DFT results

1. ordered Sn1.5Si1.5C (#156): r²SCAN (remark: without LO-TO splitting) highest optical phonon frequency at Γ 798 1/cm